First-principles data

compound, system, method, remark, site-averaged strontium effective coordination number, average length of the bonds formed by strontium [Å], average Bader effective charge of Sr [e], average bond vector change in regions remote from the dopants [Å]
(100)-cut slab of B1-MgO (Fm-3m) with 7 cationic layers and vacuum on both sides, "unpassivated slab, 3×3 in-plane supercell, 1 Sr in place of Mg per 79 Å², dopants in the second cation plane", r2SCAN+rVV10, not checked against measurements, 5.9, 2.299, 1.44, 0.00